First-principles data

Compound  Space group  System  Functional  Remark  Result
La$_{2}$RhIn$_{8}$  #123  at the r2SCAN equilibrium geometry  HSE06 + Boltzmann transport with a constant relaxation time  the same calculation in r2SCAN missed its lab check on Hall coefficients for a constant mean free path; so anisotropic that a polycrystal's value can lie far from the mean  ordinary weak-field Hall coefficient at 295 K (negative if electron-like) (field along a) -2.47 ×10⁻¹⁰ m³/C; ordinary weak-field Hall coefficient at 295 K (negative if electron-like) (field along c) -4.64 ×10⁻¹⁰ m³/C; ordinary weak-field Hall coefficient at 295 K (negative if electron-like) (averaged over directions) -3.19 ×10⁻¹⁰ m³/C
Zr$_{2}$Sb  #139  at the r2SCAN equilibrium geometry  LAK + Boltzmann transport with a constant relaxation time  the same calculation in r2SCAN missed its lab check on Hall coefficients for a constant mean free path; so anisotropic that a polycrystal's value can lie far from the mean  ordinary weak-field Hall coefficient at 295 K (negative if electron-like) (field along a) 8.81 ×10⁻¹⁰ m³/C; ordinary weak-field Hall coefficient at 295 K (negative if electron-like) (field along c) 0.421 ×10⁻¹⁰ m³/C; ordinary weak-field Hall coefficient at 295 K (negative if electron-like) (averaged over directions) 6.02 ×10⁻¹⁰ m³/C
platinum digermanide  #58  geometry optimized at the r²SCAN level, axis convention c < a < b  r2SCAN + Boltzmann transport with a constant mean free path  this method missed its lab check  ordinary weak-field Hall coefficient at 295 K (negative if electron-like) (field along a) 8.65 ×10⁻¹⁰ m³/C; ordinary weak-field Hall coefficient at 295 K (negative if electron-like) (field along b) 3.32 ×10⁻¹⁰ m³/C; ordinary weak-field Hall coefficient at 295 K (negative if electron-like) (field along c) 4.95 ×10⁻¹⁰ m³/C; ordinary weak-field Hall coefficient at 295 K (negative if electron-like) (averaged over directions) 5.64 ×10⁻¹⁰ m³/C
RhPb$_{2}$  #140  at the r2SCAN equilibrium geometry  LAK + Boltzmann transport with a constant mean free path  the same calculation in r2SCAN missed its lab check; the mean Hall coefficient's sign depends on the scattering that is assumed  ordinary weak-field Hall coefficient at 295 K (negative if electron-like) (field along a) 1.08 ×10⁻¹⁰ m³/C; ordinary weak-field Hall coefficient at 295 K (negative if electron-like) (field along c) -2.68 ×10⁻¹⁰ m³/C; ordinary weak-field Hall coefficient at 295 K (negative if electron-like) (averaged over directions) -0.177 ×10⁻¹⁰ m³/C
cubic ReO3  Pm-3m  r2SCAN structure  LAK + Boltzmann transport with a constant relaxation time  the same calculation in r2SCAN missed its lab check on Hall coefficients for a constant mean free path  ordinary weak-field Hall coefficient at 295 K (negative if electron-like) -2.49 ×10⁻¹⁰ m³/C
La3Ga4Cl  I4/mcm  r2SCAN structure  HSE06 + Boltzmann transport with a constant mean free path  the same calculation in r2SCAN missed its lab check; the mean Hall coefficient's sign depends on the scattering that is assumed  ordinary weak-field Hall coefficient at 295 K (negative if electron-like) (field along a) -8.99 ×10⁻¹⁰ m³/C; ordinary weak-field Hall coefficient at 295 K (negative if electron-like) (field along c) 6.38 ×10⁻¹⁰ m³/C; ordinary weak-field Hall coefficient at 295 K (negative if electron-like) (averaged over directions) -3.87 ×10⁻¹⁰ m³/C
HfCuSi  #62  at the r2SCAN equilibrium geometry, lattice constants ordered b < a < c  HSE06 + Boltzmann transport with a constant mean free path  the same calculation in r2SCAN missed its lab check  ordinary weak-field Hall coefficient at 295 K (negative if electron-like) (field along a) 2.85 ×10⁻¹⁰ m³/C; ordinary weak-field Hall coefficient at 295 K (negative if electron-like) (field along b) 4.12 ×10⁻¹⁰ m³/C; ordinary weak-field Hall coefficient at 295 K (negative if electron-like) (field along c) 1.37 ×10⁻¹⁰ m³/C; ordinary weak-field Hall coefficient at 295 K (negative if electron-like) (averaged over directions) 2.78 ×10⁻¹⁰ m³/C
TaPd2  Immm  r2SCAN structure, axes a < b < c  PBEsol + Boltzmann transport with a constant relaxation time  the same calculation in r2SCAN missed its lab check on Hall coefficients for a constant mean free path; the mean Hall coefficient's sign depends on the scattering that is assumed; so anisotropic that a polycrystal's value can lie far from the mean  ordinary weak-field Hall coefficient at 295 K (negative if electron-like) (field along a) 0.953 ×10⁻¹⁰ m³/C; ordinary weak-field Hall coefficient at 295 K (negative if electron-like) (field along b) -1.13 ×10⁻¹⁰ m³/C; ordinary weak-field Hall coefficient at 295 K (negative if electron-like) (field along c) 0.616 ×10⁻¹⁰ m³/C; ordinary weak-field Hall coefficient at 295 K (negative if electron-like) (averaged over directions) 0.146 ×10⁻¹⁰ m³/C
PdAsS  #198  at the r2SCAN equilibrium geometry  PBEsol + Boltzmann transport with a constant relaxation time  the same calculation in r2SCAN missed its lab check on Hall coefficients for a constant mean free path; the mean Hall coefficient's sign depends on the scattering that is assumed  ordinary weak-field Hall coefficient at 295 K (negative if electron-like) -3.42 ×10⁻¹⁰ m³/C
SrAuCd  #62  at the r2SCAN equilibrium geometry, lattice constants ordered b < a < c  HSE06 + Boltzmann transport with a constant mean free path  the same calculation in r2SCAN missed its lab check  ordinary weak-field Hall coefficient at 295 K (negative if electron-like) (field along a) 3.97 ×10⁻¹⁰ m³/C; ordinary weak-field Hall coefficient at 295 K (negative if electron-like) (field along b) -2.93 ×10⁻¹⁰ m³/C; ordinary weak-field Hall coefficient at 295 K (negative if electron-like) (field along c) 3.04 ×10⁻¹⁰ m³/C; ordinary weak-field Hall coefficient at 295 K (negative if electron-like) (averaged over directions) 1.36 ×10⁻¹⁰ m³/C
Re2P  Pnma  r2SCAN structure, axes b < a < c  r2SCAN + spin-orbit coupling + Boltzmann transport with a constant mean free path  the same calculation in r2SCAN missed its lab check  ordinary weak-field Hall coefficient at 295 K (negative if electron-like) (field along a) -1.99 ×10⁻¹⁰ m³/C; ordinary weak-field Hall coefficient at 295 K (negative if electron-like) (field along b) -1.25 ×10⁻¹⁰ m³/C; ordinary weak-field Hall coefficient at 295 K (negative if electron-like) (field along c) 2.06 ×10⁻¹⁰ m³/C; ordinary weak-field Hall coefficient at 295 K (negative if electron-like) (averaged over directions) -0.395 ×10⁻¹⁰ m³/C
Rh$_{2}$MoO$_{6}$  #136  at the r2SCAN equilibrium geometry  LAK + Boltzmann transport with a constant relaxation time  the same calculation in r2SCAN missed its lab check on Hall coefficients for a constant mean free path; it has a gap, or nearly one, in some functional, so may be no metal; the mean Hall coefficient's sign depends on the scattering that is assumed  ordinary weak-field Hall coefficient at 295 K (negative if electron-like) (field along a) -62.2 ×10⁻¹⁰ m³/C; ordinary weak-field Hall coefficient at 295 K (negative if electron-like) (field along c) -79.0 ×10⁻¹⁰ m³/C; ordinary weak-field Hall coefficient at 295 K (negative if electron-like) (averaged over directions) -67.8 ×10⁻¹⁰ m³/C
Cu$_{5}$Sn$_{2}$Te$_{7}$  #5  r²SCAN geometry, b < c < a setting  r2SCAN + spin-orbit coupling + Boltzmann transport with a constant relaxation time  the same calculation in r2SCAN missed its lab check on Hall coefficients for a constant mean free path; without dispersion, so weakly bound layers or chains may lie too far apart  ordinary weak-field Hall coefficient at 295 K (negative if electron-like) (averaged over directions) 8.58 ×10⁻¹⁰ m³/C
BaNb$_{4}$O$_{6}$  #123  at the r2SCAN equilibrium geometry  HSE06 + Boltzmann transport with a constant relaxation time  the same calculation in r2SCAN missed its lab check on Hall coefficients for a constant mean free path  ordinary weak-field Hall coefficient at 295 K (negative if electron-like) (field along a) -5.53 ×10⁻¹⁰ m³/C; ordinary weak-field Hall coefficient at 295 K (negative if electron-like) (field along c) 2.27 ×10⁻¹⁰ m³/C; ordinary weak-field Hall coefficient at 295 K (negative if electron-like) (averaged over directions) -2.93 ×10⁻¹⁰ m³/C
potassium metal  #63  r2SCAN-relaxed structure, a < b < c  HSE06 + Boltzmann transport with a constant relaxation time  the same calculation in r2SCAN missed its lab check on Hall coefficients for a constant mean free path; in the main functional it relaxed into a higher symmetry  ordinary weak-field Hall coefficient at 295 K (negative if electron-like) (field along a) -4.85 ×10⁻¹⁰ m³/C; ordinary weak-field Hall coefficient at 295 K (negative if electron-like) (field along b) -4.84 ×10⁻¹⁰ m³/C; ordinary weak-field Hall coefficient at 295 K (negative if electron-like) (field along c) -4.79 ×10⁻¹⁰ m³/C; ordinary weak-field Hall coefficient at 295 K (negative if electron-like) (averaged over directions) -4.83 ×10⁻¹⁰ m³/C
Y$_{2}$Ni$_{3}$Si$_{5}$  #72  geometry optimized at the r²SCAN level, axis convention c < a < b  r2SCAN + Boltzmann transport with a constant relaxation time  this method missed its lab check on Hall coefficients for a constant mean free path  ordinary weak-field Hall coefficient at 295 K (negative if electron-like) (field along a) 7.81 ×10⁻¹⁰ m³/C; ordinary weak-field Hall coefficient at 295 K (negative if electron-like) (field along b) 9.76 ×10⁻¹⁰ m³/C; ordinary weak-field Hall coefficient at 295 K (negative if electron-like) (field along c) 14.5 ×10⁻¹⁰ m³/C; ordinary weak-field Hall coefficient at 295 K (negative if electron-like) (averaged over directions) 10.7 ×10⁻¹⁰ m³/C
Ca$_{2}$Cu$_{2}$Ga  #71  r2SCAN-relaxed structure, a < b < c  PBEsol + Boltzmann transport with a constant relaxation time  the same calculation in r2SCAN missed its lab check on Hall coefficients for a constant mean free path; the mean Hall coefficient's sign depends on the scattering that is assumed; so anisotropic that a polycrystal's value can lie far from the mean  ordinary weak-field Hall coefficient at 295 K (negative if electron-like) (field along a) -3.24 ×10⁻¹⁰ m³/C; ordinary weak-field Hall coefficient at 295 K (negative if electron-like) (field along b) 0.737 ×10⁻¹⁰ m³/C; ordinary weak-field Hall coefficient at 295 K (negative if electron-like) (field along c) 1.03 ×10⁻¹⁰ m³/C; ordinary weak-field Hall coefficient at 295 K (negative if electron-like) (averaged over directions) -0.490 ×10⁻¹⁰ m³/C
Pd5InP  P4/mmm  r2SCAN structure  PBEsol + Boltzmann transport with a constant mean free path  the same calculation in r2SCAN missed its lab check; a component's sign depends on the scattering that is assumed  ordinary weak-field Hall coefficient at 295 K (negative if electron-like) (field along a) -2.72 ×10⁻¹⁰ m³/C; ordinary weak-field Hall coefficient at 295 K (negative if electron-like) (field along c) 6.67 ×10⁻¹⁰ m³/C; ordinary weak-field Hall coefficient at 295 K (negative if electron-like) (averaged over directions) 0.413 ×10⁻¹⁰ m³/C
KCu4As2  R-3m  r2SCAN structure  r2SCAN + Boltzmann transport with a constant relaxation time  this method missed its lab check on Hall coefficients for a constant mean free path; the mean Hall coefficient's sign depends on the scattering that is assumed; so anisotropic that a polycrystal's value can lie far from the mean; numerically unsure, as it hardly conducts in one direction  ordinary weak-field Hall coefficient at 295 K (negative if electron-like) (field along a) -2.56 ×10⁻¹⁰ m³/C; ordinary weak-field Hall coefficient at 295 K (negative if electron-like) (field along c) 3.95 ×10⁻¹⁰ m³/C; ordinary weak-field Hall coefficient at 295 K (negative if electron-like) (averaged over directions) -0.391 ×10⁻¹⁰ m³/C
CaNiGa$_{2}$  #63  structure optimized with r2SCAN, axes chosen so that b > c > a  PBEsol + Boltzmann transport with a constant relaxation time  the same calculation in r2SCAN missed its lab check on Hall coefficients for a constant mean free path  ordinary weak-field Hall coefficient at 295 K (negative if electron-like) (field along a) -0.119 ×10⁻¹⁰ m³/C; ordinary weak-field Hall coefficient at 295 K (negative if electron-like) (field along b) 2.86 ×10⁻¹⁰ m³/C; ordinary weak-field Hall coefficient at 295 K (negative if electron-like) (field along c) -0.245 ×10⁻¹⁰ m³/C; ordinary weak-field Hall coefficient at 295 K (negative if electron-like) (averaged over directions) 0.832 ×10⁻¹⁰ m³/C
Pd3P  Pnma  r2SCAN structure, axes c < a < b  r2SCAN + Boltzmann transport with a constant relaxation time  this method missed its lab check on Hall coefficients for a constant mean free path  ordinary weak-field Hall coefficient at 295 K (negative if electron-like) (field along a) 0.361 ×10⁻¹⁰ m³/C; ordinary weak-field Hall coefficient at 295 K (negative if electron-like) (field along b) -1.08 ×10⁻¹⁰ m³/C; ordinary weak-field Hall coefficient at 295 K (negative if electron-like) (field along c) -2.47 ×10⁻¹⁰ m³/C; ordinary weak-field Hall coefficient at 295 K (negative if electron-like) (averaged over directions) -1.06 ×10⁻¹⁰ m³/C
Li2CuSn  F-43m  r2SCAN structure  LAK + Boltzmann transport with a constant mean free path  the same calculation in r2SCAN missed its lab check  ordinary weak-field Hall coefficient at 295 K (negative if electron-like) 2.19 ×10⁻¹⁰ m³/C
L12 NbZn3  Pm-3m  r2SCAN structure  HSE06 + Boltzmann transport with a constant relaxation time  the same calculation in r2SCAN missed its lab check on Hall coefficients for a constant mean free path; the mean Hall coefficient's sign depends on the scattering that is assumed  ordinary weak-field Hall coefficient at 295 K (negative if electron-like) -2.00 ×10⁻¹⁰ m³/C
Mo2NiB2  Immm  r2SCAN structure, axes a < b < c  LAK + Boltzmann transport with a constant mean free path  the same calculation in r2SCAN missed its lab check  ordinary weak-field Hall coefficient at 295 K (negative if electron-like) (field along a) 3.11 ×10⁻¹⁰ m³/C; ordinary weak-field Hall coefficient at 295 K (negative if electron-like) (field along b) -4.95 ×10⁻¹⁰ m³/C; ordinary weak-field Hall coefficient at 295 K (negative if electron-like) (field along c) 3.61 ×10⁻¹⁰ m³/C; ordinary weak-field Hall coefficient at 295 K (negative if electron-like) (averaged over directions) 0.590 ×10⁻¹⁰ m³/C